Relaxed structures from a DFT study of the etch step ClF3(g) → ClF2 (on 3 La) + F (on 3 La), with the surface's La-O, La-O, La-O and O-O formed, and La-O parted (ClF3 breaking its Cl-F bond) on bare hexagonal La2O3(0001)

They can include metastable forms, forms that only their symmetry keeps from distorting, and reference structures, such as a clean host or a free molecule. Many lattices were held, and may come from another functional. Learned potentials proposed many of the starting structures, and made any amorphous part.

A slab (1 Cl, 3 F, 36 La and 54 O atoms), relaxed in r2SCAN+rVV10 with the first 45 atoms held:
94
Lattice="11.7859 0 0 -5.893 10.2069 0 0 0 27.5" pbc="T T F"
O 1.963 1.134 6
O 5.891 1.134 6
O 9.82 1.134 6
O -0.001 4.536 6
O 3.927 4.536 6
O 7.856 4.536 6
O -1.966 7.938 6
O 1.963 7.938 6
O 5.891 7.938 6
La -0.001 2.267 6.603
La 3.928 2.267 6.603
La 7.856 2.267 6.603
La -1.965 5.67 6.603
La 1.963 5.67 6.603
La 5.892 5.67 6.603
La -3.93 9.072 6.603
La -0.001 9.072 6.603
La 3.928 9.072 6.603
O 3.926 0 8.106
O 7.855 0 8.106
O 11.784 0 8.106
O 1.962 3.402 8.106
O 5.891 3.402 8.106
O 9.819 3.402 8.106
O -0.002 6.805 8.106
O 3.926 6.805 8.106
O 7.855 6.805 8.106
La 1.96 1.131 9.585
La 5.888 1.131 9.585
La 9.817 1.131 9.585
La -0.005 4.533 9.585
La 3.924 4.533 9.585
La 7.853 4.533 9.585
La -1.969 7.936 9.585
La 1.96 7.936 9.585
La 5.888 7.936 9.585
O -0.004 2.265 10.241
O 3.924 2.265 10.241
O 7.853 2.265 10.241
O -1.968 5.668 10.241
O 1.96 5.668 10.241
O 5.889 5.668 10.241
O -3.933 9.07 10.241
O -0.004 9.07 10.241
O 3.924 9.07 10.241
O 9.814 1.176 11.949
O 5.907 1.12 12.034
O 0.009 4.504 11.993
O 7.847 4.485 11.954
O 1.946 1.124 12.059
O 3.89 4.558 12.065
O 1.914 7.942 12.119
O 5.934 7.935 12.099
O -1.963 7.981 12.226
La 1.911 5.677 12.634
La -0.037 2.237 12.708
La 3.955 2.263 12.682
La 7.862 2.268 12.674
La -1.996 5.614 12.69
La 5.938 5.633 12.704
La 3.945 9.13 12.667
La -3.954 9.118 12.791
La 0.008 9.131 12.777
O 8.093 0.159 14.106
O 2.027 3.557 14.125
O 7.902 6.341 14.149
O 11.425 0.047 14.172
O 3.947 0.333 14.211
O 5.852 3.421 14.206
O -0.061 6.47 14.239
O -1.927 3.403 14.268
O 3.985 6.845 14.298
O 1.165 2.672 14.948
O -3.946 8.881 15.395
O 0.163 8.995 15.508
La 9.678 1.074 15.625
La -1.872 7.846 15.622
La 2.096 7.83 15.613
La 5.762 7.93 15.717
La 5.866 1.141 15.751
La 4.016 4.574 15.793
La 7.875 4.556 15.786
La -0.045 4.678 15.76
La 2.385 0.839 16.03
O 7.794 2.237 16.303
O 4.019 2.393 16.438
O 1.989 5.651 16.379
O 5.902 5.713 16.423
O 3.857 9.056 16.406
O -1.963 5.734 16.481
F -1.832 9.787 17.148
F -0.965 2.845 17.383
Cl -0.019 1.236 17.853
F -4.998 9.889 18.02
